Computed values

TaNb3Ni16Al4 (space group P-43m, No. 215) was studied in BEEF-vdW (remark: doubtful: it includes the strain energy of another functional's geometry), where its energy of mixing ΔE_mix (reference states: NbNi4Al and TaNi4Al, both in space group F-43m) equals -0.352 meV atom⁻¹.